With transition-state theory on RPBE//r²SCAN+rVV10, we obtain for the reaction N2H4 → NHNH2* + H* (dissociative adsorption) on bare Si(100), with buckled dimers (p(2×2)) (computational cell spanning 1.18 nm^2) (remark: r2SCAN+rVV10 missed its lab check on barriers) a log10(k/s⁻¹) from the adsorbed state at 100 °C of 3.7, a log10(k/s⁻¹) from the adsorbed state at 200 °C of 5.6, a log10(k/s⁻¹) from the adsorbed state at 300 °C of 6.8 and a log10(k/s⁻¹) from the adsorbed state at 400 °C of 7.7.
Calculations on the reaction O-Hf(NEt2)3* → O-Hf(NEt2)(NEtCHMe)* + HNEt2 (hydrogen transfer between ligands; following O-H* + Hf(NEt2)4 → O-Hf(NEt2)3* + HNEt2; the grafted Hf is bonded to one O and one OH of the surface) on α-cristobalite SiO2(101) surface with a single-silanol density of 4.9 nm⁻² (1.63 nm² simulation cell) with transition-state theory on r²SCAN+rVV10 (remark: not checked against measurements; the products lie above the transition state) yield a log k (base 10, s⁻¹), 100 °C of -5.9, a log k (base 10, s⁻¹), 200 °C of -1.9, a log k (base 10, s⁻¹), 300 °C of 0.7 and a log k (base 10, s⁻¹), 400 °C of 2.5.
Calculations on the reaction Si3H8(g) → Si2H5* + SiH3* (dissociative adsorption) at neighbouring atoms of two dimers in one row (bare Ge and bare Ge) on otherwise H-covered Si(001)-2×1 (2.36 nm² cell) with transition-state theory on rev-vdW-DF2//r²SCAN+rVV10 (remark: r2SCAN+rVV10 missed its lab check on barriers) yield a log10(k/s⁻¹) from the adsorbed state at 800 °C of 9.9 and a log10(k/s⁻¹) from the adsorbed state at 1000 °C of 10.1.